First-principles data

## BiAg2KF8 (space group #2)
r2SCAN meta-GGA results
effective mass of holes at 18° to the b-axis: 4.9 m_0
hole eff. mass (19° from [11−1]): 11 m_0
hole eff. mass (27° from [1−11]): 20 m_0

## Cs2Sb4S7 (space group P21/c)
r²SCAN+rVV10 results
hole eff. mass (b direction): 1.3 m_0
hole mass parallel to the c-axis: 2.9 m_0
effective hole mass mh along the reciprocal axis a*: 12 m_0